Calculations on the Ta_i defect in silicon (Si) (charge +1, spin 1, about C3v symmetry, nucleus: Si with 4 Si at 2.35 to 2.44 Å and 1 Ta at 2.75 Å, 2.75 Å from the atom with the most spin, mean of 3 alike) with PBEsol on HSE06 geometries (remark: the ground state is unsure; sensitive to the k-mesh) yield a net spin within the atom's Voronoi cell of 0.094 electrons.